Computed values

Within LC-ωPBE-D3(BJ)/SMD//B3LYP-D4, the cleavage of the In–P bond by aqueous OH⁻ in the InCl2(H2O)-PH2 cluster model of InP (3 further explicit waters, etchant at 1 mol/L, hydrolysis) (remark: this method missed its lab check; includes the metal's uptake of water; the metal may hold too few waters) is found to have a relative Gibbs energy of the pre-reactive complex (25 °C, separated reactants as zero) of -38.9 kJ mol⁻¹, a Gibbs energy of the first transition state relative to the separated reactants (3 H transfers, 25 °C) of 52.0 kJ/mol, a G_INT − ΣG(isolated reactants) at 25 °C for the intact-bond intermediate with nothing new on the metal apart from water of -15.4 kJ mol⁻¹, a Gibbs energy at 25 °C of the second transition state, where the indium–phosphorus bond breaks, referenced to infinitely separated reactants of -3.9 kJ mol⁻¹ and a G(product complex) − G(separated reactants) at 25 °C of -11.4 kJ mol⁻¹.